Computed values

Formula, Space group, Case, Method, Remark, ⁶⁹Ga isotropic hyperfine coupling [MHz], Axial hyperfine coupling constant b of ⁶⁹Ga (with A∥ = a + 2b) [MHz]
β-Ga2O3, C2/m, "Ca_Ga–Si_Ga complex, charge +1, spin 1/2, on the Ga site with 4 O at a mean 1.84 Å and the Ga site with 6 O at a mean 2.00 Å, about C1 symmetry, nucleus: Ga with 4 O at 1.81 to 1.91 Å, 1.91 Å from the atom with the most spin", DD-PBE0 on HSE06 geometries, the isotropic part lacks core polarization, -73.6, 1.90
wurtzite GaN, -, "As_N–F_i complex, charge 0, spin 1/2, about Cs symmetry, nucleus: Ga with 3 N at 1.93 to 1.94 Å and 1 As at 2.30 Å, 2.3 Å from the atom with the most spin, mean of 2 alike", HSE, this charge is never the stable one; the isotropic part lacks core polarization, -15.3, 2.28